Simulation summary

At the r²SCAN level, intermetallic GaCu$_{2}$ (I4/mmm) (remark: doubtful) shows a unit-cell parameter c of 8.097 Å.
At the GFN1-xTB (tight binding) level, Al$_{4}$Ga$_{3}$PAs$_{6}$ (Cm) (under biaxial strain of +2% in the (100) plane) shows a volume of 23.1 A^3/atom.
At the r²SCAN level, ZnPbSSe (Pmm2) shows a directionally averaged hole effective mass (harmonic mean) of 0.547 mₑ.
According to GGA-PBE, the yttrium cobalt silicide Y$_{2}$CoSi$_{2}$ (C2/m) has a lattice parameter along the a axis of 10.46 Å, a cell parameter along the b axis of 4.128 Å, a unit-cell parameter c of 9.999 Å and a conventional unit cell angle β of 119.1 degrees.
According to EAM (force field), intermetallic CoPt$_{3}$Al$_{6}$ (P3m1) has a frequency of the lowest Γ-point optical mode (negative values denote imaginary frequencies) of 36.28 cm⁻¹.
In the lab, unstrained AlSb (F-43m) shows a density of 4.26 g/cm³ (300 K). According to r²SCAN, aluminum antimonide (F-43m) (under biaxial strain of +3% in the (001) plane) has a density ρ of 4.058 g/cm³, an average nearest-neighbor distance of 2.706 Å, a shortest bond length from Sb to its first coordination sphere of 2.706 Å, a distance from Sb to its farthest first-shell neighbor of 2.706 Å and an out-of-plane strain ε$_{⊥}$ for the (001) orientation of -2.913 %.
According to BLYP, SnSiGe$_{2}$O$_{8}$ (P-1) (under biaxial strain of +1% in the (001) plane) has an electron band mass of 0.21 mₑ.
At the PBE+D3(BJ) level, Mg$_{2}$GeSiO$_{6}$ (Cc) (+4.5% shear, axes [100] and [010]) shows a calculated E$_{gap}$ of 3.61 eV.
According to LDA, LiNO3 (R-3c) (+0.75% uniaxial strain along [11-20]) has a calculated E$_{gap}$ of 2.97 eV.
At the r²SCAN level, intermetallic GaAl$_{2}$ (Cmcm) shows a density ρ of 4.219 g/cm³, an average nearest-neighbor distance of 2.801 Å, a lattice parameter along the a axis of 3.891 Å, a cell parameter along the b axis of 12.42 Å, a unit-cell parameter c of 4.030 Å and an avg. NN distance at the Ga site (12 neighbors) of 2.851 Å.
At the GGA-PBE level, D022 hafnium trialuminide shows a c$_{13}$ of 50.58 GPa, a c$_{33}$ of 207.6 GPa, a c$_{44}$ of 89.08 GPa, a Hill-averaged Poisson ratio of 0.190, a longitudinal wave velocity of the polycrystalline aggregate of 5.923 km s⁻¹ and an isotropic aggregate V$_{S}$ of 3.663 km s⁻¹.
According to SevenNet-0 (machine-learned potential), the indium gallium aluminum oxide InGa$_{2}$AlO$_{6}$ (R3) (+0.5% uniaxial deformation along [1-100]) has a volume of 10.5 A^3/atom.
At the GGA-PBEsol level, the gallium silicide GaSi$_{2}$ (P-3m1) (constrained to the GaAl$_{2}$ lattice) (remark: doubtful) shows a mean Fermi speed of 11.78 10⁵ m/s.
At the r²SCAN level, AgNiAsBr (R3m) (at 1.5 GPa) shows a calculated E$_{gap}$ of 0.00 eV.
At the GGA-PBE level, WMo2 (Fmmm) (+1.5% biaxial strain in the (001) plane, other dimensions held) shows a calculated E$_{gap}$ of 0.00 eV.
At the PET-OMat-S (machine-learned potential) level, Ga$_{4}$As$_{3}$Sb (Pmm2) shows a Debye temperature (elastic) of 294.9 K.
According to revPBE, InCuPI (I2$_{1}$2$_{1}$2$_{1}$) (+3% shear, axes [010] and [001]) (remark: doubtful: the differences between the cells may be largely numerical noise or rounding) has a directionally averaged hole effective mass (harmonic mean) of 0.214 mₑ.
According to GGA-PBEsol, the tin zirconium oxide SnZrO$_{3}$ (R3m) (under biaxial strain of -0.5% in the (0001) plane) has a calculated E$_{gap}$ of 2.67 eV.
At the GGA-PBEsol level, the tantalum niobium indium selenide TaNbIn$_{2}$Se$_{4}$ (P-6m2) shows a volume of 23.0 A^3/atom.
According to GGA-PBEsol, Ge3Si3N8 (Pm) has a lattice parameter along the a axis of 7.822 Å, a cell parameter along the b axis of 2.996 Å, a unit-cell parameter c of 7.847 Å, a density ρ of 4.313 g/cm³, an average nearest-neighbor distance of 1.770 Å and a conventional unit cell angle β of 119.9 degrees.
According to LDA, the lead tin oxide PbSnO$_{2}$ (P4mm) has a volume of 17.9 A^3/atom.
At the SevenNet-l3i5 (machine-learned potential) level, copper indium telluride (R-3m) (remark: without LO-TO splitting) shows an ω$_{max}$(Γ) of 120 cm⁻¹.
At the PBE0 level, HfSnS4 (Pc) shows a calculated min. direct gap of 2.026 eV.
At the GGA-PBEsol level, Mg6SeTe5 (Cmmm) (+2.4% biaxial strain in the (001) plane) shows a volume of 25.8 A^3/atom.